{"compound": "the reaction NH3* → NH2* + H* on Ni/Si-terminated NiSi(111)", "method": "harmonic transition-state theory on optB88-vdW//rev-vdW-DF2", "remark": "the same calculation in rev-vdW-DF2 missed its lab check on barriers", "log10 of the forward rate constant in s⁻¹ (200 °C)": 6.7, "log10 of the forward rate constant in s⁻¹ (300 °C)": 7.6, "log10 of the forward rate constant in s⁻¹ (400 °C)": 8.3, "log10 of the backward rate constant in s⁻¹ (300 °C, per site at unit coverages)": 1.1, "log10 of the reaction probability per collision from the gas (300 °C)": 0.0}
{"compound": "Hf(NMe2)4 adsorbed on bare RuO2(110)", "system": "molecular adsorption, coverage 0.85 nm⁻²", "method": "vdW-DF2", "remark": "the same calculation in r2SCAN+rVV10 missed its lab check; partly dissociated, with a bond stretched by over 18%; at best metastable, as a reacted form is lower in r2SCAN+rVV10", "adsorption energy (negative if bound) [eV]": -3.40}
{"compound": "beta-silicon nitride", "system": "S_N center, 3-coordinate N site, mean N–Si bond length 1.74 Å, spin-only moments 1 μB (charge -2) and 0 μB (charge -3), charge -3 in a higher-lying local minimum", "method": "HISS", "remark": "it has rearranged away from the named sites; one charge is never the lowest (negative U)", "mass-weighted displacement ΔQ between the charge states (-2/-3) [amu^½ Å]": 2.49, "largest displacement of an atom between the charge states (-2/-3) [Å]": 0.27}
{"compound": "TiSi2 (titanium disilicide)", "space_group": "Cmcm", "system": "Co_Si center, Si site, Wyckoff 4c, nearest neighbor Si, d_NN = 2.38 Å", "method": "r2SCAN", "remark": "not checked against measurements", "formation energy relative to that of Co's most stable site (extreme Ti-rich limit, where a native defect costs no energy) [eV]": 0.34, "formation energy relative to that of Co's most stable site (extreme Si-rich limit, where a native defect costs no energy) [eV]": 1.20, "formation energy relative to that of Co's most stable site (chemical potentials midway between their two extremes) [eV]": 0.34}
{"compound": "H-covered GaN(0001)", "system": "reaction H* + H* → H2(g) (recombinative desorption) at two neighbouring top atoms (In-H and Ga-H), H on three top atoms in four, 1.05 nm² cell", "method": "ωB97M-V//r2SCAN+rVV10", "remark": "not checked against measurements", "reaction energy (to the separated products) [eV]": 1.75, "reaction energy (to the adsorbed products, before desorption) [eV]": 1.52, "desorption energy of the gaseous product [eV]": 0.24}
{"compound": "the reaction Ir(C2H5)F5* → IrF5* + C2H5* on Ir(111)", "method": "RPBE//rev-vdW-DF2", "remark": "this method puts whole depositions too far uphill", "reaction energy (each species adsorbed separately) [eV]": 0.20}
{"compound": "CH2C(O)CHC(CH2)O* dissociation to CH2C(O)CHC(CH)O* + H* on CO/Ru(0001) with 3.9 CO species/nm²", "system": "in-plane cell area 1.02 nm²", "method": "rev-vdW-DF2", "C-H distance in the transition state (breaking bond) [Å]": 1.68, "magnitude of the transition state's imaginary frequency (rigid slab) [cm-1]": 746, "net Bader charge on the adsorbate in the transition state [e]": -1.15, "zero-point correction to the forward barrier [eV]": -0.18}
{"compound": "α-quartz silicon dioxide", "space_group": "P3221", "system": "nearest-neighbor C_O–F_i pair, charge -1, C1 symmetry, local vibrational mode: the only one, shared by the defect's F and C, in a phonon gap", "method": "r2SCAN", "remark": "its lab check passed, but had no case like this", "isotope shift of the harmonic wavenumber (¹³C in place of ¹²C at the defect's C) [cm-1]": -21.9}
{"compound": "InMe3 adsorbed on GaN(0001), with OH on three in four of the top Ga atoms and H2O on the rest", "system": "molecular adsorption, coverage 0.95 nm⁻²", "method": "HSE06-D3//r2SCAN+rVV10", "remark": "not checked against measurements; the slab has an unscreened polarization field; the surface is metastable, as it has a lower form; a bond of the surface opens", "adsorption energy (negative if bound) [eV]": -0.96}
{"compound": "gas-phase reaction Al(CH3)F2 → Al(CH3)F + F", "method": "r2SCAN+rVV10//PBE0-D3(BJ)", "remark": "not checked against measurements", "reaction enthalpy at 298 K [kJ/mol]": 652.2}
{"compound": "ZrO2:Al (Pca2₁, 6.25% cation-site substitution, 1.56% of O sites vacant for charge balance)", "system": "in-plane lattice fixed to the polar phase's (001) plane at 0% biaxial strain, most stable orientation of this phase, one Zr30Al2O63 special quasirandom structure", "method": "r2SCAN+rVV10", "volume per cation site [Å³]": 33.60, "mean in-plane stress (positive if tensile) [GPa]": 0.0}
{"compound": "amorphous InGaZnO4 (cooled at 3 K/ps)", "system": "Ga atom (bonded to 4 O; 2.72 Å from the defect) at interstitial H (charge -1; as a hydroxyl; nearest metals Ga at 2.4 Å, In at 2.6 Å, Ga at 2.7 Å, Ga at 2.9 Å and Zn at 3.1 Å)", "method": "r2SCAN", "remark": "such values missed their lab check; a learned potential made the glass; metals trap two of the electrons, and in HSE06 such forms are almost never as stable as charge +1", "quadrupole coupling C_Q of ⁷¹Ga [MHz]": -29.4, "field-gradient asymmetry η": 0.29}